Simulation summary

HfTiSe2Te2 (P-3m1, #164), neutral tellurium vacancy, periodic cell with 54 atoms | optB86b-vdW | DOS near EF (about ±0.4 eV) 0.562 states/eV per atom
Ca4FeNi2C5 (C2/m, #12) | MGGAC (remark: not the ground state) | net magnetization 0.21 μB per atom
Zr2O (P-31m, #162), neutral hydrogen interstitial defect, periodic cell with 27 atoms | r2SCAN meta-GGA | DOS near EF (about ±0.4 eV) 0.368 states/eV per atom
VFeCo4B8 (C2/m, #12) | PBEsol+DMFT | largest lasting magnetic moment of any d shell in the paramagnetic regime 1.052 Bohr magnetons | largest instantaneous d-shell magnetic moment 1.973 Bohr magnetons
ULa2O6 (P-3m1, #164), (11-20) face, 5.9 Å thick | r2SCAN meta-GGA | E_surf 0.80 J m⁻²
Ba2Bi2O2Te3 (C2/m, #12), (010) face, 4.3 Å thick | r2SCAN+D3(BJ) | ionization energy 4.88 eV
SrRhZn, (100) slab, ca. 9 Å thick, in the ordered crystal's own setting, outermost Rh sites occupied by Cu | HSE06 hybrid DFT | calculated energy band gap 0.00 eV
In6Sn7 (R-3m), (0001) surface, 10.1 Å film | TASK (remark: doubtful) | work function Φ 3.85 eV
CdSe, (10-10) film, about 11 Å thick, with S for the outermost Se | MS2 | ionization energy 5.99 eV
LaRhGe2 (Cmcm, #63) | DFT (PBEsol) | volume 20.1 A^3/atom
Cd4HgS4Te (Cm, #8) | r2SCAN meta-GGA | unit cell dimension a 14.11 angstrom | b-axis lattice constant 4.267 angstrom | unit-cell edge length c 10.42 angstrom
EuZnSbF (P4/nmm, #129), (100) face, 8.5 Å thick | HSE12 (remark: doubtful: this k-mesh is coarse for a metal) | ionization energy 3.53 eV